Simulation summary

Compound, System, Method, Energy relative to the unstrained cell [meV/atom], "Uniaxial stress, positive in tension [N/m]"
AlFeP2S6, "sheet, +2.4% uniaxial strain along a shortest lattice vector", PET-OMat-S (machine-learned potential), 3.881, 1.694